Computed values

Compound  Case  Theory  Remark  Result
amorphous gallium zinc oxide with an atomic Ga:Zn ratio of 1:1  Ga atom (bonded to 4 O; 3.90 Å from the defect) at an O vacancy holding one H (charge +1; as H on metal; the missing O was bonded to 1 Ga and 2 Zn; nearest metals Zn at 1.7 Å, Zn at 2.0 Å, Ga at 2.9 Å, Ga at 3.0 Å and Ga at 3.4 Å)  r2SCAN  not checked against measurements; a learned potential made the glass; without the cell's charged background, about 0.2 eV higher per unit of positive charge; with the core hole its sign may differ  Ga 1s BE shift (initial state only) vs. mean Ga BE of the defect-free film -0.08 eV; initial-state ΔBE(Ga 1s) vs. the same atom without the defect -0.15 eV
amorphous Ga2O3 (a-Ga2O3)  Ga atom (bonded to 5 O; 3.78 Å from the defect) at an O vacancy (charge 0; the missing O was bonded to 3 Ga; nearest metals Ga at 1.5 Å, Ga at 1.6 Å, Ga at 2.1 Å, Ga at 3.2 Å and Ga at 3.4 Å)  r2SCAN  not checked against measurements; a learned potential made the glass; with the core hole its sign may differ  Ga 1s BE shift (initial state only) vs. mean Ga BE of the defect-free film 0.26 eV; initial-state ΔBE(Ga 1s) vs. the same atom without the defect 0.28 eV
amorphous gallium zinc oxide with an atomic Ga:Zn ratio of 5:1  Ga atom (bonded to 4 O; 2.39 Å from the defect) at interstitial H (charge -1; as a hydroxyl; nearest metals Ga at 2.4 Å, Ga at 2.6 Å, Zn at 2.6 Å, Ga at 2.7 Å and Zn at 2.9 Å)  r2SCAN  not checked against measurements; a learned potential made the glass; metals trap two of the electrons; includes a lasting rearrangement of the glass; without the cell's charged background, about 0.2 eV higher per unit of positive charge; with the core hole its sign may differ  Ga 1s BE shift (initial state only) vs. mean Ga BE of the defect-free film 0.45 eV; initial-state ΔBE(Ga 1s) vs. the same atom without the defect 0.37 eV
amorphous indium gallium oxide with an atomic In:Ga ratio of 1:5  Ga atom (bonded to 4 O; 3.52 Å from the defect) at an O vacancy holding two H (charge +2; as one H on metal and a hydroxyl; the missing O was bonded to 3 Ga; nearest metals Ga at 1.9 Å, Ga at 1.9 Å, Ga at 3.1 Å, Ga at 3.8 Å and Ga at 3.9 Å)  r2SCAN  not checked against measurements; a learned potential made the glass; without the cell's charged background, about 0.2 eV higher per unit of positive charge; with the core hole its sign may differ  Ga 1s BE shift (initial state only) vs. mean Ga BE of the defect-free film 0.60 eV; initial-state ΔBE(Ga 1s) vs. the same atom without the defect 0.70 eV
amorphous indium gallium oxide with an atomic In:Ga ratio of 1:2  Ga atom (neighbours O at 1.85, 1.87, 1.93 and 2.02 Å; H at 1.72 Å; nearest metal Ga at 2.89 Å; 1.72 Å from the defect) at interstitial H (charge -1; as H on metal; nearest metals Ga at 1.7 Å, In at 1.9 Å, Ga at 3.0 Å, Ga at 3.3 Å and In at 3.3 Å)  r2SCAN  not checked against measurements; a learned potential made the glass; usually not the lowest form at this charge; without the cell's charged background, about 0.2 eV higher per unit of positive charge; with the core hole its sign may differ  Ga 1s BE shift (initial state only) vs. mean Ga BE of the defect-free film 0.12 eV; initial-state ΔBE(Ga 1s) vs. the same atom without the defect -0.01 eV
non-crystalline In–Ga–Zn oxide with [In]:[Ga]:[Zn] = 2:3:1  Ga atom (bonded to 5 O; 3.67 Å from the defect) at interstitial H (charge +1; as a hydroxyl; nearest metals Ga at 2.4 Å, Ga at 2.5 Å, Ga at 3.2 Å, Ga at 3.2 Å and In at 3.5 Å)  r2SCAN  not checked against measurements; a learned potential made the glass; includes a lasting rearrangement of the glass; without the cell's charged background, about 0.2 eV higher per unit of positive charge; with the core hole its sign may differ  Ga 1s BE shift (initial state only) vs. mean Ga BE of the defect-free film -0.41 eV; initial-state ΔBE(Ga 1s) vs. the same atom without the defect -0.01 eV
amorphous gallium zinc oxide with an atomic Ga:Zn ratio of 2:1  Ga atom (with a share of the trapped electrons; neighbours O at 1.91, 1.93 and 1.94 Å; nearest metal Ga at 2.65 Å; 1.49 Å from the defect) at an O vacancy (charge 0; the missing O was bonded to 2 Ga and 1 Zn; nearest metals Ga at 1.4 Å, Ga at 1.5 Å, Zn at 2.1 Å, Zn at 3.1 Å and Ga at 3.1 Å)  r2SCAN  not checked against measurements; a learned potential made the glass; with the core hole its sign may differ  Ga 1s BE shift (initial state only) vs. mean Ga BE of the defect-free film 0.45 eV; initial-state ΔBE(Ga 1s) vs. the same atom without the defect 0.11 eV
amorphous gallium zinc oxide with an atomic Ga:Zn ratio of 1:2  Ga atom (bonded to 5 O; 3.61 Å from the defect) at an O vacancy (charge +2; the missing O was bonded to 1 Ga and 2 Zn; nearest metals Zn at 2.3 Å, Zn at 2.6 Å, Ga at 2.9 Å, Zn at 3.1 Å and Zn at 3.1 Å)  r2SCAN  not checked against measurements; a learned potential made the glass; without the cell's charged background, about 0.2 eV higher per unit of positive charge; with the core hole its sign may differ  Ga 1s BE shift (initial state only) vs. mean Ga BE of the defect-free film 0.40 eV; initial-state ΔBE(Ga 1s) vs. the same atom without the defect -0.04 eV
amorphous In-Ga-Zn oxide (In:Ga:Zn = 3:2:1)  Ga atom (bonded to 4 O; 2.74 Å from the defect) at interstitial H (charge -1; as H on metal; nearest metals In at 1.8 Å, Zn at 2.1 Å, Ga at 2.7 Å, Zn at 3.1 Å and Ga at 3.5 Å)  r2SCAN  not checked against measurements; a learned potential made the glass; usually not the lowest form at this charge; without the cell's charged background, about 0.2 eV higher per unit of positive charge; with the core hole its sign may differ  Ga 1s BE shift (initial state only) vs. mean Ga BE of the defect-free film -0.27 eV; initial-state ΔBE(Ga 1s) vs. the same atom without the defect -0.24 eV
non-crystalline In–Ga–Zn oxide with [In]:[Ga]:[Zn] = 1:2:1  Ga atom (bonded to 4 O; 3.92 Å from the defect) at interstitial H (charge +1; as a hydroxyl; nearest metals Ga at 2.3 Å, Ga at 2.4 Å, In at 2.8 Å, Ga at 2.9 Å and In at 3.0 Å)  r2SCAN  not checked against measurements; a learned potential made the glass; includes a lasting rearrangement of the glass; without the cell's charged background, about 0.2 eV higher per unit of positive charge; with the core hole its sign may differ  Ga 1s BE shift (initial state only) vs. mean Ga BE of the defect-free film 0.11 eV; initial-state ΔBE(Ga 1s) vs. the same atom without the defect -0.13 eV
amorphous In-Ga-Zn oxide (In:Ga:Zn = 1:4:1)  Ga atom (neighbours O at 1.82, 1.86 and 1.87 Å; H at 1.59 Å; nearest metal Zn at 3.11 Å; 1.59 Å from the defect) at interstitial H (charge -1; as H on metal; nearest metals Ga at 1.6 Å, Zn at 1.8 Å, Ga at 2.8 Å, Ga at 2.9 Å and In at 3.1 Å)  r2SCAN  not checked against measurements; a learned potential made the glass; usually not the lowest form at this charge; includes a lasting rearrangement of the glass; without the cell's charged background, about 0.2 eV higher per unit of positive charge; with the core hole its sign may differ  Ga 1s BE shift (initial state only) vs. mean Ga BE of the defect-free film -0.27 eV; initial-state ΔBE(Ga 1s) vs. the same atom without the defect -0.59 eV
amorphous indium gallium oxide with an atomic In:Ga ratio of 2:1  Ga atom (bonded to 5 O; 2.81 Å from the defect) at an O vacancy holding two H (charge 0; as two H on metals; the missing O was bonded to 2 In and 2 Ga; nearest metals In at 1.9 Å, Ga at 2.1 Å, In at 2.1 Å, Ga at 2.9 Å and Ga at 3.4 Å)  r2SCAN  not checked against measurements; a learned potential made the glass; includes a lasting rearrangement of the glass; with the core hole its sign may differ  Ga 1s BE shift (initial state only) vs. mean Ga BE of the defect-free film -0.13 eV; initial-state ΔBE(Ga 1s) vs. the same atom without the defect -0.22 eV
amorphous In-Ga-Zn oxide (In:Ga:Zn = 2:1:2)  Ga atom (neighbours O at 1.80, 1.84, 1.84 and 1.89 Å; nearest metal Zn at 2.99 Å), defect-free, quenched sample 6  r2SCAN  not checked against measurements; a learned potential made the glass  Ga 1s BE shift (initial state only) vs. mean Ga BE of the defect-free film -0.02 eV
InGaZnO4 (amorphous, quench rate = 270 K/ps)  Ga atom (bonded to 4 O and 1 H; to 4 O without the defect; 1.80 Å from the defect) at an O vacancy with one H 4.0 Å away (charge +1; as H on metal; the missing O was bonded to 1 In and 2 Zn; the metals nearest to the vacant site are Zn at 1.8 Å, In at 2.2 Å, Zn at 2.3 Å, In at 2.8 Å and Ga at 3.1 Å)  r2SCAN  not checked against measurements; a learned potential made the glass; includes a lasting rearrangement of the glass; without the cell's charged background, about 0.2 eV higher per unit of positive charge; with the core hole its sign may differ  Ga 1s BE shift (initial state only) vs. mean Ga BE of the defect-free film 0.32 eV; initial-state ΔBE(Ga 1s) vs. the same atom without the defect -0.01 eV
amorphous indium gallium oxide with an atomic In:Ga ratio of 1:1  Ga atom (bonded to 4 O; to 5 O without the defect; 1.84 Å from the defect) at an O vacancy (charge +2; the missing O was bonded to 1 In and 2 Ga; nearest metals Ga at 1.8 Å, In at 1.9 Å, Ga at 2.9 Å, Ga at 3.2 Å and In at 3.7 Å)  r2SCAN  not checked against measurements; a learned potential made the glass; without the cell's charged background, about 0.2 eV higher per unit of positive charge; with the core hole its sign may differ  Ga 1s BE shift (initial state only) vs. mean Ga BE of the defect-free film 0.09 eV; initial-state ΔBE(Ga 1s) vs. the same atom without the defect 0.05 eV
amorphous In-Ga-Zn oxide (In:Ga:Zn = 1:1:2)  Ga atom (bonded to 4 O; 2.97 Å from the defect) at an O vacancy (charge +2; the missing O was bonded to 2 Ga and 1 Zn; nearest metals Zn at 2.6 Å, Ga at 2.9 Å, Ga at 3.0 Å, Zn at 3.1 Å and Zn at 3.2 Å)  r2SCAN  not checked against measurements; a learned potential made the glass; includes a lasting rearrangement of the glass; without the cell's charged background, about 0.2 eV higher per unit of positive charge; with the core hole its sign may differ  Ga 1s BE shift (initial state only) vs. mean Ga BE of the defect-free film 0.63 eV; initial-state ΔBE(Ga 1s) vs. the same atom without the defect 0.26 eV
non-crystalline In–Ga–Zn oxide with [In]:[Ga]:[Zn] = 1:3:2  Ga atom (bonded to 4 O; 3.70 Å from the defect) at an O vacancy (charge 0; the missing O was bonded to 1 In and 2 Zn; nearest metals Zn at 1.8 Å, In at 1.8 Å, Zn at 1.8 Å, In at 3.4 Å and In at 3.4 Å)  r2SCAN  not checked against measurements; a learned potential made the glass; with the core hole its sign may differ  Ga 1s BE shift (initial state only) vs. mean Ga BE of the defect-free film 0.13 eV; initial-state ΔBE(Ga 1s) vs. the same atom without the defect -0.01 eV
non-crystalline In–Ga–Zn oxide with [In]:[Ga]:[Zn] = 1:1:4  Ga atom (bonded to 4 O; 3.97 Å from the defect) (the higher in shift of 2 such) at an O vacancy with one H 4.2 Å away (charge -1; as H on metal; the missing O was bonded to 4 Zn; the metals nearest to the vacant site are Zn at 1.5 Å, Zn at 1.7 Å, In at 2.1 Å, Zn at 2.7 Å and Zn at 3.3 Å)  r2SCAN  not checked against measurements; a learned potential made the glass; it may ionize in a larger cell; metals trap two of the electrons, and in HSE06 such forms are almost never as stable as charge +1; without the cell's charged background, about 0.2 eV higher per unit of positive charge; with the core hole its sign may differ  Ga 1s BE shift (initial state only) vs. mean Ga BE of the defect-free film -0.02 eV; initial-state ΔBE(Ga 1s) vs. the same atom without the defect -0.20 eV